Calculations on Ru9Al (No. 187) (-0.5% biaxial strain in the (11-20) plane) with r²SCAN yield a cell parameter a of 2.716 Å, a lattice constant c of 21.03 Å, a mass density of 11.53 g/cm³, a mean nearest-neighbor separation of 2.619 Å, a minimum first-shell distance around Al of 2.600 Å and a largest Al–ligand distance in the first coordination shell of 2.733 Å.

Calculations on Ta2Ag (No. 69) (on the lattice of Ta2Zn) with r²SCAN yield a bulk modulus B_0 of 217 GPa.